Calculated properties

Calculations on LuCdSn₂ (P4/nmm, tetragonal) with GGA-PBEsol yield a C33 of 100.5 GPa, a C44 of 40.57 GPa, a VRH Poisson's ratio of 0.282, an aggregate compressional wave velocity VP of 3.502 km/s, a polycrystalline transverse sound velocity of 1.929 km/s and a θD from elastic constants of 224.5 K.

Calculations on VNbO4 (P21/m) (+2.25% shear strain between [001] and [100]) with SCAN yield a net magnetization of 0.3 μB/atom.

With HSEsol, we obtain for Al₃PAs₂ (P-3m1, trigonal) a computed Eg of 0.0 eV.

With r²SCAN, we obtain for Pb₂Cd₃SnS₆ (P3m1, trigonal) a lowest photon energy hν with α ≥ 10 μm⁻¹ of 1.632 eV, a spectral reflectance at 589 nm of 39.74 %, a n(589 nm) of 4.134, a k at 589 nm of 1.041, a n(193 nm) of 1.212 and a k at 193 nm of 1.739.

With rev-vdW-DF2, we obtain for InGeTe₃ (P-31m, trigonal) (+1% biaxial (0001) strain at constant perpendicular cell length) (remark: doubtful: the gap is so narrow that the bands may be crossed or inverted) a computed Eg of 0.1 eV.

With DFT-LDA, we obtain for SiH₄ (I-43m, cubic) (-0.8% biaxial strain parallel to (111)) a cell volume per atom of 10 Å3/atom.

As measured, KCN (cubic, Fm-3m) has a bulk modulus of 14.3 GPa (single crystal, 298 K, derived from single-crystal elastic constants). Calculations on antiferroelectric KCN with vdW-DF3-opt1 yield a bulk modulus B of 20 GPa.

With r²SCAN, we obtain for Nb₂Pt₂S₆TeSe (Cm, monoclinic) (remark: doubtful: it includes the strain energy of another functional's geometry) a formation enthalpy of -0.7 eV atom⁻¹.

Calculations on FeNiCu₂ (I-4m2, tetragonal) with MACE-MPA-0 (machine-learned potential) yield a Hill shear modulus of 70.92 GPa, a Hill-averaged Young's modulus of 186.7 GPa, a C11 of 212.1 GPa, a C12 of 134.3 GPa, a C13 of 149.3 GPa and a C33 of 239.5 GPa.

With r²SCAN, we obtain for Na₃NO₃Se (R3c, rhombohedral) a cell volume per atom of 14 Å3/atom.

With GLLB-SC, we obtain for CO₂-III (-1.2% strain applied along the [100] axis) a conduction-band effective mass of 0.75 m_e.

Calculations on C₁₀H₁₀Cl₂HgN₆O₂ (P-1, triclinic) (P = 4.5 GPa) with r2SCAN+rVV10 yield a conduction-band effective mass of 4.37 m_e.

Calculations on AmBr₃ (P6₃/m, hexagonal) with HSE yield a cell volume per atom of 30 Å3/atom.

With HSE, we obtain for In₂GaP₂As (I4mm, tetragonal) an electronic DOS in a window of about ±0.2 eV centered on the Fermi energy of 0.402 states/eV per atom.

With SevenNet-0 (machine-learned potential), we obtain for CoPt₇ (I4/mmm, tetragonal) (-0.8% biaxial strain parallel to (001)) a cell volume per atom of 15 Å3/atom.

Calculations on Y₂C₃ (I-43d, cubic) with PET-OMat-S (machine-learned potential) yield a cell volume per atom of 14 Å3/atom.